First-principles data

Vacancy-mediated migration of In in N1 Ta1 (P-6m2, #187) (on N's site, paired with a vacancy of N) was studied in RPBE on r2SCAN geometries (remark: not checked against measurements; a structure wasn't relaxed in its final electronic state; activation energies built on it missed their lab check), where its migration barrier within the (001) plane equals 3.80 eV, its upper bound on the 3D migration barrier equals 4.66 eV and its highest saddle-point energy for solute jumps, relative to the most stable solute–vacancy pair equals 2.36 eV.
Vacancy-mediated migration of La in Ni3 Si1 (Pm-3m, #221) (on Ni's site, paired with a vacancy of Ni) was studied in PBEsol on r2SCAN geometries (remark: not checked against measurements; an upper bound; activation energies built on it missed their lab check), where its migration energy for three-dimensional diffusion equals 2.57 eV and its highest saddle-point energy for solute jumps, relative to the most stable solute–vacancy pair equals 2.37 eV.
Vanadium diffusing interstitially in Nb1 Si2 (P6_222, #180) was studied in optB86b-vdW on r2SCAN geometries (remark: not checked against measurements), where its migration energy for three-dimensional diffusion equals 1.13 eV and its solution energy at the highest saddle point, relative to bulk V equals 4.34 eV.
Co diffusing interstitially in Mo3 Si1 (Pm-3n, #223) was studied in r²SCAN (remark: not checked against measurements), where its migration energy for three-dimensional diffusion equals 0.79 eV and its solution energy at the highest saddle point, relative to bulk Co equals 5.52 eV.
Vacancy-mediated migration of Fe in Si2 W1 (I4/mmm, #139) (on W's site, paired with a vacancy of W) was studied in PBEsol on r2SCAN geometries (remark: not checked against measurements; an upper bound; activation energies built on it missed their lab check), where its migration barrier within the (001) plane equals 6.78 eV, its upper bound on the 3D migration barrier equals 7.57 eV and its highest saddle-point energy for solute jumps, relative to the most stable solute–vacancy pair equals 5.37 eV.
Vacancy-mediated migration of Rh in N1 V1 (P-6m2, #187) (on N's site, paired with a vacancy of N) was studied in PBEsol on r2SCAN geometries (remark: not checked against measurements; an upper bound; activation energies built on it missed their lab check), where its migration barrier within the (001) plane equals 3.80 eV and its upper bound on the 3D migration barrier equals 4.03 eV.
migration of the complex of substitutional Mn and a vacancy on Ru sites along the Σ3 (112) symmetric tilt grain boundary about [1-10] in CsCl-structured RuAl was studied in GGA-PBEsol (remark: not checked against measurements; a path might leave an antisite behind), where its activation energy for migration along [11-1] equals 3.01 eV, its migration barrier along the easiest direction, referenced to bulk equals -0.06 eV and its migration barrier in the easiest direction minus the bulk's, plus the segregation energy equals -0.35 eV.
Be diffusing interstitially in B2 Hf1 (P6/mmm, #191) was studied in PBEsol on r2SCAN geometries (remark: not checked against measurements), where its migration barrier within the (001) plane equals 1.20 eV, its upper bound on the 3D migration barrier equals 1.54 eV, its true interstitial energy above the ground-state configuration on a host lattice site equals 0.20 eV and its migration barrier for purely interstitial diffusion, without occupying a host lattice site equals 1.00 eV.
Within GGA-PBEsol, diffusion of the pair of substitutional Ni and a vacancy on Al sites in bulk CsCl-type IrAl (remark: not checked against measurements) is found to have a migration energy of 3.02 eV.
Within RPBE, the Ti vacancy on Si/Ti-terminated C54 TiSi2(100) (ideal cut, with a the shortest axis and c the longest) (remark: the same calculation in r2SCAN missed its lab check on pure metals' adatoms; a lower path may exist; may depend on the cell's size; may not be converged with the cell's size; this ideal face wouldn't be stable in equilibrium) is found to have an Em (∥ [0-11]) of 0.96 eV and a saddle-point energy for migration along [0-11] relative to the path's lowest metastable state of 0.64 eV.
Vacancy-mediated migration of Ca in Os (P6_3/mmc, #194) (on Os's site, paired with a vacancy of Os) was studied in RPBE on r2SCAN geometries (remark: not checked against measurements), where its migration barrier within the (001) plane equals 2.84 eV, its upper bound on the 3D migration barrier equals 3.00 eV, its highest saddle-point energy for solute jumps, relative to the most stable solute–vacancy pair equals 0.58 eV and its impurity–vacancy binding energy (positive if attractive) equals 0.84 eV.
Ti migration by the interstitial mechanism in zinc-blende AlAs (F-43m) (path: the lowest for long-range travel, charge +1) was studied in r²SCAN (remark: not checked against measurements), where its migration barrier equals 1.96 eV, its ΔVm (> 0 if the migration barrier rises under compression) equals 11.9 Å3, its dE_m/dε for in-plane biaxial strain, (001) plane (ε > 0 in tension) equals -59 meV/%, its (∂Em/∂ε)_min over orientations, uniaxial stress along [110], tension positive equals -45 meV/% and its maximum strain derivative of the migration barrier over orientations, uniaxial stress along [110] (tensile strain positive) equals -13 meV/%.